Simulation summary

Within PBEsol ΔSCF on r2SCAN+rVV10 geometries, an Al atom (bonded to 3 C, and to O of the surface) of intact adsorbed AlEt3 on hydroxylated α-Al2O3(0001), with 15.3 bridging OH per nm² (coverage 0.73 per nm²) (remark: not checked against measurements) is found to have an Al 2p3/2 core-level shift relative to Al bonded to 3 C in gas-phase AlEt3 of -2.31 eV.

Within r2SCAN ΔSCF on r2SCAN+rVV10 geometries, a surface Al atom (bonded to 6 Ni and 2 Al, and to O of the adsorbate; 0.2 Å above the adsorbate-free surface's top heavy atom) beside intact adsorbed hexafluoroacetylacetone (enol) on bare NiAl(110) surface (adsorbate coverage of 1.08 per nm²) (remark: its lab check passed, but had no case like this) is found to have an Al 2p3/2 relative binding energy (substrate line set to zero) of 0.44 eV, an Al 2p3/2 BE shift from the substrate line (initial-state part only) of 0.45 eV and a core-hole screening contribution to the Al 2p3/2 BE shift relative to the substrate signal of -0.01 eV.